DFT results

When a (100) slab of barium nickel gold phosphide (BaNiAuP) in P4/nmm (t_film = 7.7 Å) is calculated with HISS, the density of electronic states g(E) within roughly 0.2 eV on either side of the Fermi level is 0.449 states/eV per atom. We ran MS-B86bl on a (110) slab of Hf-In compound Hf5In in P4/mmm (t_film = 8.8 Å) and found that its density of electronic states g(E) within roughly 0.2 eV on either side of the Fermi level is 1.120 states/eV per atom.